Computed values

With r2SCAN, we obtain for C (space group Fd-3m) (in tension along [210], other stresses relaxed) a lowest vibrational frequency of a small supercell strained 12.5% in tension (rigid translations removed, imaginary shown as negative) of 17.16 THz and a lowest vibrational frequency of a small supercell strained 17.5% in tension (rigid translations removed, imaginary shown as negative) of 13.97 THz.
With r2SCAN, we obtain for Ga<sub>2</sub>O<sub>3</sub> (space group C2/m, #12) (β-gallia-type structure, axes b < c < a, β = 104°, in tension along [10-1], other stresses relaxed) (remark: past the first instability in r2SCAN) a lowest vibrational frequency of a small supercell strained 10% in tension (rigid translations removed, imaginary shown as negative) of 2.73 THz.
With r2SCAN, we obtain for LiTaO<sub>3</sub> (space group R3c, #161) (LiNbO3-type structure, in uniaxial strain normal to (0001), lateral lattice held) a lowest vibrational frequency of a small supercell strained 6% in tension (rigid translations removed, imaginary shown as negative) of 3.32 THz and a lowest vibrational frequency of a small supercell strained 9% in tension (rigid translations removed, imaginary shown as negative) of 2.94 THz.
With r2SCAN, we obtain for Cu (space group Fm-3m) (in uniaxial strain normal to (110), lateral lattice held) a lowest vibrational frequency of a small supercell strained 12% in tension (rigid translations removed, imaginary shown as negative) of 1.18 THz.
Calculations on SiC (space group P63mc) (4H polytype, in shear on (11-22) along [11-2-3], other stresses relaxed) with r2SCAN yield a lowest phonon frequency at 29.8% shear strain (small-supercell wavevectors, translational modes excluded, negative if imaginary) of 3.97 THz.
With r2SCAN, we obtain for Ir (space group Fm-3m, #225) (under a constant hydrostatic pressure of 4 GPa, in shear on (111) along [11-2], other stresses relaxed, stress and strain counted from the hydrostatic state) a lowest phonon frequency at 7% shear strain (small-supercell wavevectors, translational modes excluded, negative if imaginary) of 2.31 THz and a lowest phonon frequency at 10.5% shear strain (small-supercell wavevectors, translational modes excluded, negative if imaginary) of 0.99 THz.
Calculations on MoSi<sub>2</sub> (space group I4/mmm, #139) (C11b structure, under a constant hydrostatic pressure of 8 GPa, in tension along [001], other stresses relaxed, stress and strain counted from the hydrostatic state) with r2SCAN (remark: past the first instability in r2SCAN) yield a lowest vibrational frequency of a small supercell strained 12.5% in tension (rigid translations removed, imaginary shown as negative) of -3.29 THz, a lowest vibrational frequency of a small supercell strained 15% in tension (rigid translations removed, imaginary shown as negative) of -4.53 THz and a lowest vibrational frequency of a small supercell strained 17.5% in tension (rigid translations removed, imaginary shown as negative) of -5.31 THz.
With r2SCAN, we obtain for WSi<sub>2</sub> (space group I4/mmm, #139) (C11b structure, in shear on (001) along [110], other stresses relaxed) a lowest phonon frequency at 24.5% shear strain (small-supercell wavevectors, translational modes excluded, negative if imaginary) of -0.47 THz.